- KNaMnH6 (space group P42/mmc): r2SCAN maximum site-projected spin moment 2.413 Bohr magnetons